Simulation summary

Q: What does r2SCAN meta-GGA give for Sc2CoAl4Si2 in I4/mmm?
A: The unscreened plasma energy of the conduction electrons is 3.12 eV, the unscreened plasma energy (minimum over polarisation directions) is 2.01 eV, the lowest-energy plasmon is 16.60 eV, the solar energy absorption of an opaque layer is 50 %, the T_vis of a 10 nm film is 27 % and the hyperbolic spectral bandwidth Δ(ħω) is 0.13 eV.

Q: What does r2SCAN meta-GGA give for orthorhombic AuYLaSi3 in Fmmm?
A: The DOS(EF) is 0.31 per eV per atom.